Calculated properties

ordered Mg0.5Zn0.5SiN2 (space group Pc, monoclinic), at 20 GPa by AM05 -> hole mass (harmonic mean over directions) 1.087 m_e
VNbO5 (space group Cm, monoclinic), -2.4% biaxial strain in the (001) plane by DFT-PBEsol (remark: doubtful) -> hole mass (harmonic mean over directions) 2.120 m_e
SiO2 (space group C2/c, monoclinic), -4.5% uniaxial strain along [010], other dimensions held by GLLB-SC (remark: doubtful) -> hole mass (harmonic mean over directions) 4.325 m_e
SnCdO3 (space group C2/m, monoclinic), -2.4% biaxial strain in the (100) plane by DFT (LDA) (remark: doubtful) -> hole mass (harmonic mean over directions) 0.852 m_e